Calculations on a neutral B interstitial in Ti5Nb3C4 in Cm (24-atom cell, from the pure elements) with r²SCAN+rVV10 yield a formation energy of -1.17 eV.
With r²SCAN+SOC, we obtain for the V_Al× defect (next to 5 Al, 4 Cu and 2 Ru) in Al₅Cu₄Ru in Cm (30-atom supercell, elemental reference states) (remark: doubtful: it includes the strain energy of another functional's geometry) a formation energy of 2.42 eV.